Computed values

r²SCAN+U shifted to the HSE06 gap gives MnVO4 (C2/m) a nc(589 nm) of 2.25, a refractive index nb at 589 nm of 2.43 and a RI (589 nm, ⊥ bc plane) of 2.45.
r2SCAN gives Mg3Rh3Zn (Cmmm) an unscreened Drude plasma frequency ħω_p of 4.95 eV, a minimum Drude plasma frequency over polarization directions of 4.70 eV, a lowest plasmon energy ħω_pl of 12.25 eV, a plasmonic quality factor −ε1/ε2 at 633 nm of 0.22, an opaque-surface solar absorptance α_sol of 41 % and a T_lum (film thickness 10 nm) of 32 %.
r²SCAN+U gives CsNiPO4·6H2O (F-43m) an EFG tensor eigenvalue Vzz for P of 0.00 ×10²¹ V/m².
r²SCAN+rVV10 gives Hg2In2ZrCl6 (C2/m) a hole effective mass at 20 degrees from the crystallographic c direction of 0.20 m_0, a hole effective mass at 20° from the normal to the bc plane of 0.62 m_0 and a mh* along b of 2.5 m_0.
r2SCAN predicts that (NH4)2Ge7O15 (C2/c) has a first-neighbor distance r(N–H) of 1.03 angstrom and a first-neighbor distance r(Ge–O) of 1.72 angstrom.
r²SCAN+rVV10 gives SrAl2Se4 (Cccm) an avg. Bader vol. (Sr) of 20.2 Å³, an avg. Bader vol. (Al) of 6.0 Å³ and an avg. Bader vol. (Se) of 37.8 Å³.
r2SCAN predicts that Ca2MgSn5 (Pbam) has a plasma frequency of 4.46 eV, an rms electron group velocity at EF of 6.98 ×10⁵ m/s, a product of electrical resistivity ρ and carrier mean free path λ of 18.9 ×10⁻¹⁶ Ω m², a plasma frequency along the direction where it is lowest of 4.28 eV, a maximum plasma frequency of 4.62 eV and a ρ0λ along the best axis of 18.3 ×10⁻¹⁶ Ω m².
HSE06 gives PbAc3Ga5O14 (P321) a theoretical Eg (direct) of 4.10 eV, a theoretical SOC-corrected band gap of 4.01 eV and a theoretical minimum direct band gap with spin-orbit coupling of 4.04 eV.
r2SCAN predicts that Ca2MgRuO6 (C2/m) has an avg. Bader vol. (Ca) of 11.7 Å³, an avg. Bader vol. (Mg) of 4.3 Å³, an avg. Bader vol. (Ru) of 9.0 Å³ and an avg. Bader vol. (O) of 12.8 Å³.
r²SCAN+rVV10 gives Fr2U3Se8 (C2/m) a volume per atom of 38.8 Å³ per atom.
HSE06 gives Ba2SrCaTe4 (P2/m) a theoretical band gap of 2.23 eV.
r2SCAN gives Ca3Ni7Sn2 (R-3m) a formation energy of -0.16 eV per atom.
r²SCAN shifted to the HSE06 gap with spin–orbit coupling gives KRaBiTeO6 (P4/nmm) a refractive index perpendicular to the c axis at 589 nm of 2.25 and a nc(589 nm) of 2.23.
r2SCAN predicts that O-phase Ti2NbAl has a first-neighbor distance r(Ti–Nb) of 2.75 angstrom and a first-neighbor distance r(Ti–Al) of 2.78 angstrom.
r2SCAN predicts that Y5Ni2Ge (I4/mcm) has a volume per atom of 23.2 Å³ per atom.
r2SCAN predicts that CaGa4Al (P6/mmm) has a real part of the dielectric function at 633 nm of -25 and an ε2 at 633 nm of 35.
r2SCAN gives YNi4Ag (F-43m) a mean Ni spin magnetic moment including the spin polarization it induces of 0.35 μB.
r2SCAN gives CuAu14Al (Amm2) a Cu 3d orbital occupancy per atom of 9.8, a normalized first moment of the occupied Cu 3d projected density of states about EF of -2.55 eV, an Au 5d orbital occupancy per atom of 9.7, a normalized first moment of the occupied Au 5d projected density of states about EF of -4.48 eV, an Al 3p orbital occupancy per atom of 2.5 and a normalized first moment of the occupied Al 3p projected density of states about EF of -4.54 eV.
HSE06 predicts that BaLaO2I (P21/m) has a theoretical Eg (direct) of 5.04 eV, a theoretical SOC-corrected band gap of 4.84 eV and a theoretical minimum direct band gap with spin-orbit coupling of 4.87 eV.
r2SCAN predicts that KPaO2Se (P4mm) has a splitting of the top two valence bands of 0.00 eV.
r2SCAN predicts that La2Zn3Si6 (Cmcm) has a first-neighbor distance r(Si–Si) of 2.36 angstrom, a first-neighbor distance r(Zn–Si) of 2.55 angstrom and a first-neighbor distance r(La–Si) of 3.14 angstrom.
r²SCAN+rVV10 predicts that Rb2TcCl6 (I4/mmm) has an in-plane (ab) hole effective mass of 1.7 m_0.
r2SCAN predicts that BaLa2MgCo (P4/mmm) has an imaginary dielectric function ε2 (interband only) at 3 eV of 8.6 and an imaginary dielectric function ε2 (interband only) at 5 eV of 4.3.
r²SCAN+rVV10 shifted to the HSE06 gap predicts that NbO(N2H6)F5·H2O (Pnma) has a n(0) of 1.60, an ion-clamped dielectric constant of 2.55, an index of refraction at 589 nm of 1.61, a static electronic birefringence of 0.047, a refractive-index anisotropy at 589 nm of 0.051 and an Abbe coefficient of 59.
r2SCAN gives AgAuTeS3 (P21/m) an Ag 4d orbital occupancy per atom of 9.8, a normalized first moment of the occupied Ag 4d projected density of states about EF of -3.91 eV, an Au 5d orbital occupancy per atom of 9.2, a normalized first moment of the occupied Au 5d projected density of states about EF of -5.18 eV, a Te 5s orbital occupancy per atom of 1.9 and a normalized first moment of the occupied Te 5s projected density of states about EF of -11.80 eV.
r²SCAN+rVV10 predicts that C22H28N2O2S2 (C2) has a shear elastic modulus of 5.2 GPa, a Young's modulus E of 13.5 GPa, a Poisson's ratio of 0.30, a theoretical density of 1.36 g/cm3, a bulk modulus (K) of 11.1 GPa and an A^U of 0.56.
r2SCAN gives YAuZn (Pnma) a plasma frequency of 3.98 eV, an rms electron group velocity at EF of 4.43 ×10⁵ m/s, a product of electrical resistivity ρ and carrier mean free path λ of 15.0 ×10⁻¹⁶ Ω m², a plasma frequency along the direction where it is lowest of 3.24 eV, a maximum plasma frequency of 4.56 eV and a ρ0λ along the best axis of 11.8 ×10⁻¹⁶ Ω m².
r²SCAN+rVV10 gives KAgCu2Te2 (C2/m) an EFG tensor eigenvalue Vzz for K of -0.61 ×10²¹ V/m², an EFG asymmetry (K) of 0.24, a magnitude of e²qQ/h at the K site of 0.887 MHz, a highest nuclear quadrupole resonance frequency of potassium of 0.447 MHz, an EFG tensor eigenvalue Vzz for Ag of -6.45 ×10²¹ V/m² and an EFG asymmetry (Ag) of 0.50.
r²SCAN+rVV10 gives TlSe-type TlInTe2 an avg. Bader vol. (Tl) of 29.6 Å³, an avg. Bader vol. (In) of 22.2 Å³ and an avg. Bader vol. (Te) of 39.7 Å³.
r2SCAN predicts that Al3RhS6 (R-3) has a shear elastic modulus of 54.5 GPa, a Young's modulus E of 135 GPa, a Poisson's ratio of 0.24, a theoretical density of 3.57 g/cm3, a bulk modulus (K) of 86.8 GPa and an A^U of 0.29.
r2SCAN gives V2Ir9Pt (P4/mmm) a shear elastic modulus of 207 GPa, a Young's modulus E of 518 GPa, a Poisson's ratio of 0.25, a theoretical density of 20 g/cm3, a bulk modulus (K) of 345 GPa and an A^U of 0.27.
r²SCAN+U gives Li3Ni2PdO6 (C2/m) a theoretical band gap of 0.00 eV.